{"formula": "trigonal CrFeS2", "sg": "P-3m1", "xc": "DFT-LDA", "magnetic moment [μB/atom]": 1.5}
{"formula": "cubic CoNiSi", "sg": "F-43m", "case": "(110)-oriented surface, 5.7 Å film", "xc": "DFT (PBE)", "surface energy [J/m²]": 1.6}
{"formula": "indium metal", "case": "(0001) surface slab, about 14 Å thick, with Sn for the outermost In", "xc": "DFT (PBE)", "work function [eV]": 4.1}
{"formula": "tetragonal hafnium zirconate", "sg": "I-4m2", "case": "(100)-oriented surface, 6.0 Å film", "xc": "HSE06@PBE", "electron affinity [eV]": 2.1}
{"formula": "rhombohedral CdHgSeTe", "sg": "R3m", "case": "(11-20)-oriented surface, 6.7 Å film", "xc": "DFT (PBEsol)", "ionization potential (IP) [eV]": 5.3}
{"formula": "PbSnO2", "sg": "P21/m", "case": "sheet, 2 layers", "xc": "rev-vdW-DF2", "electron affinity [eV]": 3.0}
{"formula": "monoclinic Mo4S3Se2Te3", "sg": "Cm", "xc": "HSE06 hybrid DFT", "calculated maximum bandgap in the neighbourhood of the Fermi energy [eV]": 0.989, "calculated occupied-unoccupied gap [eV]": 0.989}
{"formula": "monoclinic Ti2N2O", "sg": "Cc", "case": "(010)-oriented surface, 7.7 Å film", "xc": "r2SCAN meta-GGA", "surface energy [J/m²]": 1.4}
{"formula": "hexagonal Sc2V", "sg": "P-6m2", "case": "(11-20)-oriented surface, 4.7 Å film", "xc": "DFT (PBE)", "remark": "doubtful: it includes the strain energy of another functional's geometry", "surface energy [J/m²]": 1.5}
{"formula": "hexagonal InGaTe2", "sg": "P-6m2", "case": "lead-on-indium substitution (Pb_{In}), 1 in 8", "xc": "PBE+D3(BJ)", "unit-cell parameter a [angstrom]": 4.204, "c-axis lattice parameter [angstrom]": 16.88, "mean distance between the dopant and its 4 nearest neighbours [angstrom]": 2.971, "relative change in volume per atom [%]": 0.777}
{"formula": "D1a MoNi4", "case": "(110)-oriented surface, 12.2 Å film", "xc": "DFT (PBE)", "work function [eV]": 4.5}
{"formula": "monoclinic Ga2Al3P4As", "sg": "Cm", "case": "(010)-oriented surface, 3.9 Å film", "xc": "HSE06@PBE", "calculated E_g [eV]": 2.8}
{"formula": "hexagonal HfTiN2", "sg": "P-6m2", "case": "(11-20)-oriented surface, 7.5 Å film", "xc": "DFT-LDA", "mean nearest-neighbor separation [angstrom]": 2.051, "slab thickness between the outermost nuclei [angstrom]": 6.063, "shortest interatomic distance [angstrom]": 1.944}
{"formula": "tetragonal Al4SbAs2P", "sg": "P-42m", "xc": "PBEsol0", "calculated E_g [eV]": 1.9}
{"formula": "MoW2S3Te3", "case": "sheet", "xc": "DFT (PBE)", "ΔE_f [eV atom⁻¹]": -0.4}
{"formula": "trigonal Hf3TiS4Se4", "sg": "P3m1", "case": "neutral antisite sulfur on the selenium sublattice (S_{Se}) (site 1 of 4), 48-atom cell, from the pure elements", "xc": "DFT (PBE)", "remark": "doubtful: it includes the strain energy of another functional's geometry", "formation enthalpy [eV]": -0.5}